Compound & Symmetry & System & Theory & Volume per atom [Å^3/atom] \\
\hline
Pb2MgSnSe4 & P2/m & - & PBEsol & 25.9 \\
AlIn3Se8 & Cm, monoclinic & - & r2SCAN+D3(BJ) & 25.2 \\
NaCuHgSnSSe3 & P1, triclinic & - & SevenNet-0 (machine-learned potential) & 27.5 \\
LaIrZn & P-6m2, hexagonal & - & r²SCAN & 22.0 \\
SrCaMg3Ga & R3m & - & PBEsol & 26.5 \\
AgAuCdGeTe4 & I-4, tetragonal & - & LDA & 29.9 \\
TaRu3 & P63/mmc & - & r²SCAN & 14.5 \\
Ba2PdGa & R3m, rhombohedral & - & SevenNet-l3i5 (machine-learned potential) & 40.9 \\
Te4AsP3Se2 & Cm, monoclinic & - & r2SCAN+D3(BJ) & 25.4 \\
Cd3Zn3S2Te4 & Cm, monoclinic & - & r²SCAN & 28.5 \\
TiSi3C4 & P3m1, trigonal & uniaxial strain ε = +2.4% along [0001] & PET-OMAD-S (machine-learned potential) & 11.2 \\
Al4PAs2Sb & R3m & - & MS0 & 24.0 \\
CdZnSSe & P3m1, trigonal & -0.8% isotropic strain within the (0001) plane & PBEsol & 23.3 \\
Ti4TaCo3 & P4/mmm, tetragonal & - & r²SCAN & 14.0 \\
Ti2Rh & I4/mmm & - & SCAN+rVV10 & 15.0 \\
stannite Cu2ZnGeS4 & - & uniaxial strain ε = +2.4% along [001] & PBEsol & 18.3 \\